r2SCAN with semicore states predicts that an O atom (bonded to 1 In, 1 Ga and 2 Zn at 1.93 to 2.22 Å) in amorphous In-Ga-Zn oxide (In:Ga:Zn = 2:1:2) (defect-free, quenched sample 2) (remark: such values missed their lab check; a learned potential made the glass) has a quadrupole coupling C_Q of ¹⁷O of 3.50 MHz.
HSE06 on r2SCAN geometries gives an O atom (bonded to 2 Ga and 1 Zn; 3.14 Å from the defect) at an O vacancy holding one H (charge +1; as H on metal; the missing O was bonded to 1 Ga and 2 Zn; nearest metals Zn at 1.8 Å, Zn at 2.6 Å, Ga at 3.5 Å, Zn at 3.6 Å and Zn at 3.6 Å) in a-InGaZnO₄ (remark: such values missed their lab check; a learned potential made the glass; includes a lasting rearrangement of the glass) a quadrupole coupling C_Q of ¹⁷O of 4.80 MHz.
LAK on r2SCAN geometries gives an O atom (bonded to 1 In and 3 Ga; to 1 In and 2 Ga without the defect; 3.07 Å from the defect) at an O vacancy holding two H (charge +2; as one H on metal and a hydroxyl; the missing O was bonded to 3 Ga; nearest metals Ga at 2.0 Å, Ga at 2.2 Å, Ga at 2.6 Å, Ga at 3.2 Å and Ga at 3.4 Å) in amorphous In-Ga mixed oxide with a molar In-to-Ga ratio of 1:5 (remark: such values missed their lab check; a learned potential made the glass) a quadrupole coupling C_Q of ¹⁷O of 3.10 MHz.
r2SCAN predicts that an O atom (bonded to 3 Ga; 3.38 Å from the defect) at interstitial H (charge +1; as a hydroxyl; nearest metals In at 2.4 Å, Ga at 2.6 Å, In at 2.7 Å, In at 2.9 Å and Ga at 3.2 Å) in amorphous In-Ga mixed oxide with a molar In-to-Ga ratio of 3:1 (remark: such values missed their lab check; a learned potential made the glass) has a quadrupole coupling C_Q of ¹⁷O of 3.27 MHz and a field-gradient asymmetry η of 0.11.
r2SCAN gives an O atom (bonded to 2 Ga and 1 Zn at 1.90 to 1.98 Å) in amorphous 1:3:2 indium-gallium-zinc oxide (defect-free quenched configuration #1) (remark: such values missed their lab check; a learned potential made the glass) a quadrupole coupling C_Q of ¹⁷O of 4.64 MHz and a field-gradient asymmetry η of 0.63.
r2SCAN gives an O atom (of a hydroxyl; neighbours Zn at 1.94 Å (which has 4 O), Ga at 1.96 Å (5 O), Zn at 2.23 Å (5 O); H at 0.978 Å; 0.98 Å from the defect) at interstitial H (charge +1; as a hydroxyl; nearest metals Ga at 2.3 Å, Zn at 2.4 Å, Ga at 2.5 Å, Zn at 2.7 Å and Ga at 2.9 Å) in amorphous In-Ga-Zn oxide (In:Ga:Zn = 1:2:1) (remark: such values missed their lab check; a learned potential made the glass; the sign means little, as η is near 1) a quadrupole coupling C_Q of ¹⁷O of -5.19 MHz and a field-gradient asymmetry η of 0.99.
LAK on r2SCAN geometries gives an O atom (bonded to 1 In and 3 Zn; 3.90 Å from the defect) at an O vacancy (charge +2; the missing O was bonded to 4 Zn; nearest metals Zn at 1.9 Å, Zn at 2.3 Å, Zn at 2.3 Å, Zn at 2.6 Å and Zn at 3.1 Å) in amorphous In-Zn mixed oxide with a molar In-to-Zn ratio of 1:5 (remark: such values missed their lab check; a learned potential made the glass; the sign means little, as η is near 1) a quadrupole coupling C_Q of ¹⁷O of -1.86 MHz.
HSE06 on r2SCAN geometries predicts that an O atom (bonded to 3 In and 1 Zn; 3.10 Å from the defect) at interstitial H (charge -1; as H on metal; nearest metals In at 1.9 Å, In at 1.9 Å, Zn at 3.5 Å, Zn at 3.5 Å and In at 3.6 Å) in amorphous 4:2:3 indium-gallium-zinc oxide (remark: such values missed their lab check; a learned potential made the glass; usually not the lowest form at this charge; includes a lasting rearrangement of the glass) has a quadrupole coupling C_Q of ¹⁷O of -1.75 MHz.
HSE06 on r2SCAN geometries gives an O atom (bonded to 1 In, 1 Ga and 1 Zn; to 1 In, 1 Ga and 2 Zn without the defect; 3.25 Å from the defect) at interstitial H (charge -1; as a hydroxyl; nearest metals Ga at 2.4 Å, In at 2.6 Å, Zn at 2.9 Å, Ga at 3.1 Å and Ga at 3.3 Å) in amorphous 1:1:2 indium-gallium-zinc oxide (remark: such values missed their lab check; a learned potential made the glass; metals trap two of the electrons, and in HSE06 such forms are almost never as stable as charge +1; includes a lasting rearrangement of the glass; the sign means little, as η is near 1) a quadrupole coupling C_Q of ¹⁷O of 4.50 MHz.
HSE06 on r2SCAN geometries predicts that an O atom (bonded to 1 Ga and 3 Zn; 2.87 Å from the defect) at interstitial H (charge -1; as H on metal; nearest metals Zn at 1.6 Å, Zn at 1.8 Å, Ga at 2.8 Å, Ga at 2.9 Å and Ga at 3.1 Å) in amorphous Ga-Zn mixed oxide with a molar Ga-to-Zn ratio of 1:2 (remark: such values missed their lab check; a learned potential made the glass; usually not the lowest form at this charge) has a quadrupole coupling C_Q of ¹⁷O of -3.06 MHz.
HSE06 on r2SCAN geometries gives an O atom (bonded to 2 In and 1 Zn; 2.96 Å from the defect) at interstitial H (charge -1; as H on metal; nearest metals In at 1.8 Å, Zn at 2.3 Å, Zn at 2.6 Å, Zn at 2.7 Å and In at 3.2 Å) in amorphous In-Zn mixed oxide with a molar In-to-Zn ratio of 1:1 (remark: such values missed their lab check; a learned potential made the glass; usually not the lowest form at this charge) a quadrupole coupling C_Q of ¹⁷O of 2.82 MHz.
LAK on r2SCAN geometries gives an O atom (bonded to 2 In and 2 Zn; to 1 In and 2 Zn without the defect; 3.79 Å from the defect) at an O vacancy (charge 0; the missing O was bonded to 4 In; nearest metals In at 1.7 Å, In at 1.9 Å, In at 2.1 Å, In at 2.6 Å and Zn at 3.2 Å) in amorphous 5:1:3 indium-gallium-zinc oxide (remark: such values missed their lab check; a learned potential made the glass; it may ionize in a larger cell) a quadrupole coupling C_Q of ¹⁷O of -1.53 MHz.
r2SCAN predicts that an O atom (bonded to 2 In and 2 Zn; 2.64 Å from the defect) at interstitial H (charge -1; as H on metal; nearest metals In at 2.0 Å, In at 2.1 Å, Zn at 2.4 Å, Zn at 2.6 Å and Zn at 2.7 Å) in amorphous In-Zn mixed oxide with a molar In-to-Zn ratio of 1:3 (remark: such values missed their lab check; a learned potential made the glass; usually not the lowest form at this charge; the sign means little, as η is near 1) has a quadrupole coupling C_Q of ¹⁷O of -2.06 MHz and a field-gradient asymmetry η of 0.95.
HSE06 on r2SCAN geometries gives an O atom (bonded to 2 In and 1 Ga; 2.79 Å from the defect) at interstitial H (charge -1; as H on metal; nearest metals In at 1.9 Å, In at 1.9 Å, Zn at 3.0 Å, Ga at 3.3 Å and In at 3.4 Å) in amorphous 2:2:1 indium-gallium-zinc oxide (remark: such values missed their lab check; a learned potential made the glass; usually not the lowest form at this charge; the sign means little, as η is near 1) a quadrupole coupling C_Q of ¹⁷O of -4.09 MHz.
r2SCAN predicts that an O atom (bonded to 2 In and 2 Zn; 3.06 Å from the defect) at an O vacancy (charge 0; the missing O was bonded to 1 In, 1 Ga and 1 Zn; nearest metals Zn at 1.5 Å, Ga at 1.7 Å, In at 2.7 Å, Zn at 3.2 Å and Zn at 3.4 Å) in amorphous 5:1:6 indium-gallium-zinc oxide (remark: such values missed their lab check; a learned potential made the glass; it may ionize in a larger cell) has a quadrupole coupling C_Q of ¹⁷O of 2.65 MHz and a field-gradient asymmetry η of 0.35.
HSE06 on r2SCAN geometries gives an O atom (of a hydroxyl; neighbours In at 2.20 Å (which has 6 O), In at 2.23 Å (6 O), In at 2.27 Å (5 O); H at 0.999 Å; 1.0 Å from the defect) at interstitial H (charge +1; as a hydroxyl; nearest metals In at 2.6 Å, In at 2.6 Å, In at 2.7 Å, Ga at 2.8 Å and Ga at 2.9 Å) in amorphous In-Ga-Zn oxide (In:Ga:Zn = 3:1:2) (remark: such values missed their lab check; a learned potential made the glass) a quadrupole coupling C_Q of ¹⁷O of -4.23 MHz and a field-gradient asymmetry η of 0.67.
r2SCAN gives an O atom (bonded to 3 In and 1 Zn; 2.98 Å from the defect) at an O vacancy holding one H (charge +1; as H on metal; the missing O was bonded to 4 Zn; nearest metals Zn at 2.0 Å, Zn at 2.0 Å, Zn at 2.0 Å, Zn at 3.0 Å and Zn at 3.4 Å) in amorphous 1:1:4 indium-gallium-zinc oxide (remark: such values missed their lab check; a learned potential made the glass) a quadrupole coupling C_Q of ¹⁷O of 2.69 MHz and a field-gradient asymmetry η of 0.54.
LAK on r2SCAN geometries gives an O atom (bonded to 3 In and 1 Zn; 2.80 Å from the defect) at an O vacancy holding one H (charge +1; as H on metal; the missing O was bonded to 1 In and 2 Zn; nearest metals In at 1.8 Å, Zn at 2.1 Å, Zn at 2.7 Å, In at 3.6 Å and In at 3.6 Å) in amorphous In-Zn mixed oxide with a molar In-to-Zn ratio of 5:1 (remark: such values missed their lab check; a learned potential made the glass) a quadrupole coupling C_Q of ¹⁷O of -1.80 MHz.
HSE06 on r2SCAN geometries gives an O atom (bonded to 1 In, 1 Ga and 1 Zn; 1.60 Å from the defect) at interstitial H (charge +1; as a hydroxyl; nearest metals Zn at 2.2 Å, Ga at 2.4 Å, Zn at 2.4 Å, In at 2.6 Å and In at 2.8 Å) in amorphous 2:1:1 indium-gallium-zinc oxide (remark: such values missed their lab check; a learned potential made the glass) a quadrupole coupling C_Q of ¹⁷O of 3.54 MHz.
r2SCAN gives an O atom (bonded to 2 In and 2 Zn; 3.78 Å from the defect) at interstitial H (charge -1; as a hydroxyl; nearest metals Zn at 2.2 Å, In at 2.6 Å, Zn at 2.9 Å, In at 3.1 Å and In at 3.1 Å) in amorphous In-Zn mixed oxide with a molar In-to-Zn ratio of 2:1 (remark: such values missed their lab check; a learned potential made the glass; the structure isn't a minimum in HSE06; it may ionize in a larger cell; metals trap two of the electrons, and in HSE06 such forms are almost never as stable as charge +1; includes a lasting rearrangement of the glass) a quadrupole coupling C_Q of ¹⁷O of -3.15 MHz and a field-gradient asymmetry η of 0.30.
r2SCAN predicts that an O atom (bonded to 3 In and 1 Zn; 2.86 Å from the defect) at interstitial H (charge -1; as H on metal; nearest metals In at 1.9 Å, In at 2.1 Å, In at 2.9 Å, In at 3.0 Å and Zn at 3.4 Å) in amorphous 4:1:1 indium-gallium-zinc oxide (remark: such values missed their lab check; a learned potential made the glass; usually not the lowest form at this charge) has a quadrupole coupling C_Q of ¹⁷O of 2.51 MHz and a field-gradient asymmetry η of 0.41.
r2SCAN gives an O atom (bonded to 2 Ga and 2 Zn; 3.32 Å from the defect) at interstitial H (charge +1; as a hydroxyl; nearest metals Ga at 2.2 Å, Zn at 2.4 Å, Zn at 2.5 Å, Zn at 2.6 Å and Ga at 2.7 Å) in amorphous Ga-Zn mixed oxide with a molar Ga-to-Zn ratio of 1:1 (remark: such values missed their lab check; a learned potential made the glass) a quadrupole coupling C_Q of ¹⁷O of 2.28 MHz and a field-gradient asymmetry η of 0.76.
r2SCAN gives an O atom (bonded to 1 Ga and 3 Zn; 2.82 Å from the defect) at an O vacancy (charge 0; the missing O was bonded to 4 Zn; nearest metals Zn at 1.5 Å, Zn at 1.6 Å, Zn at 2.3 Å, Zn at 2.4 Å and Zn at 3.6 Å) in amorphous Ga-Zn mixed oxide with a molar Ga-to-Zn ratio of 1:5 (remark: such values missed their lab check; a learned potential made the glass) a quadrupole coupling C_Q of ¹⁷O of -3.21 MHz and a field-gradient asymmetry η of 0.66.
HSE06 on r2SCAN geometries predicts that an O atom (bonded to 4 In; 3.27 Å from the defect) at interstitial H (charge +1; as a hydroxyl; nearest metals In at 2.7 Å, Ga at 2.7 Å, In at 2.7 Å, Ga at 2.8 Å and In at 2.9 Å) in amorphous In-Ga mixed oxide with a molar In-to-Ga ratio of 1:1 (remark: such values missed their lab check; a learned potential made the glass; includes a lasting rearrangement of the glass) has a quadrupole coupling C_Q of ¹⁷O of 2.61 MHz.
LAK on r2SCAN geometries predicts that an O atom (bonded to 4 In; 2.93 Å from the defect) at interstitial H (charge -1; as H on metal; nearest metals In at 2.0 Å, In at 2.0 Å, In at 2.6 Å, In at 2.8 Å and In at 3.4 Å) in amorphous In2O3 (remark: such values missed their lab check; a learned potential made the glass; usually not the lowest form at this charge) has a quadrupole coupling C_Q of ¹⁷O of -2.28 MHz.
r2SCAN gives an O atom (bonded to 3 Zn; 3.44 Å from the defect) at an O vacancy (charge +2; the missing O was bonded to 3 In and 1 Zn; nearest metals In at 2.3 Å, Zn at 2.5 Å, In at 2.7 Å, In at 3.2 Å and In at 3.3 Å) in amorphous In-Zn mixed oxide with a molar In-to-Zn ratio of 1:2 (remark: such values missed their lab check; a learned potential made the glass) a quadrupole coupling C_Q of ¹⁷O of 4.70 MHz and a field-gradient asymmetry η of 0.15.
LAK on r2SCAN geometries predicts that an O atom (bonded to 1 In, 1 Ga and 1 Zn; 2.75 Å from the defect) at interstitial H (charge +1; as a hydroxyl; nearest metals In at 2.7 Å, In at 2.8 Å, In at 2.9 Å, In at 2.9 Å and In at 3.0 Å) in amorphous 2:3:1 indium-gallium-zinc oxide (remark: such values missed their lab check; a learned potential made the glass) has a quadrupole coupling C_Q of ¹⁷O of 5.05 MHz.
LAK on r2SCAN geometries predicts that an O atom (bonded to 1 In, 1 Ga and 1 Zn; 2.93 Å from the defect) at an O vacancy holding one H (charge +1; as H on metal; the missing O was bonded to 2 Ga and 2 Zn; nearest metals Ga at 1.9 Å, Zn at 2.1 Å, Zn at 2.5 Å, Ga at 3.0 Å and Zn at 3.1 Å) in amorphous 1:3:6 indium-gallium-zinc oxide (remark: such values missed their lab check; a learned potential made the glass) has a quadrupole coupling C_Q of ¹⁷O of 4.34 MHz.